Within HISS, C2 Ge1 Si5 [Pmm2, no. 25] (uniaxial [100] strain of +2.4%) is found to have an energy relative to the unstrained structure of 6.682 meV/atom and an axial stress under uniaxial loading (tensile positive) of 6.030 GPa.
LuScZnIn [I4/mmm] was studied in LDA (VWN), where its calculated energy gap equals 0.0 eV.
Within WC, Hf3 P4 Sb2 Sr3 [P-1, no. 2] is found to have an electronic DOS in a window of about ±0.4 eV centered on the Fermi energy of 0.240 states/eV per atom.
Within BEEF-vdW, Ag2 Al1 Ga1 S2 Te2 [P1, no. 1] is found to have a conduction-band effective mass of 0.13 m_0.
Within PBEsol, Br2 Ca1 Cl4 Sb1 Tl1 [C2, no. 5] is found to have a hole conductivity effective mass (directional harmonic mean) of 1.573 m_0, an isotropic shear modulus μ (Hill approximation) of 5.28 GPa, an isotropic Young's modulus in the Voigt–Reuss–Hill (VRH) scheme of 14.26 GPa, a highest phonon frequency at q = 0 for the cell used in the calculation of 236.9 cm-1, a mixing energy relative to CaTlSbCl6 and CaTlSbBr6 in the P312 structure of -0.106 meV/atom and a Hill-averaged Poisson ratio of 0.351.
BeCdSeTe [Pmm2] (+1% biaxial strain in the (100) plane) was studied in HSE06, where its average volume per atom equals 26 Å³ per atom.
Within HSE06, TaCuGeSi [P4/nmm] is found to have an electronic DOS in a window of about ±0.2 eV centered on the Fermi energy of 0.190 states/eV per atom, an isotropic shear modulus μ (Hill approximation) of 95.96 GPa, an isotropic Young's modulus in the Voigt–Reuss–Hill (VRH) scheme of 241.9 GPa, a c11 of 284.3 GPa, a c12 of 130.8 GPa and a c13 of 109.6 GPa.
V5Mo2 [R-3m] (on the lattice of Nb5Mo2) was studied in r2SCAN (remark: without LO-TO splitting), where its maximum zone-center phonon frequency (no LO-TO splitting) equals 201 cm-1.
Within MS-PBEl, S1 Sc1 Se1 Tl1 [P-6m2, no. 187] is found to have an average volume per atom of 25 Å³ per atom.
Mo1 Rh1 [P-6m2, no. 187] was studied in PET-MAD-S 1.6 (machine-learned potential), where its minimum optical phonon frequency ω_min at the Γ point (imaginary modes negative) equals 156.1 cm-1.
Ga1 Ru1 Sr2 [R3m, no. 160] (ε_biax = +0.75% in the (0001) plane) was studied in HSE06, where its calculated energy gap equals 0.0 eV.
Within LDA, Al1 Mg1 Zr2 [P4/mmm, no. 123] is found to have a θD^el of 369.0 K.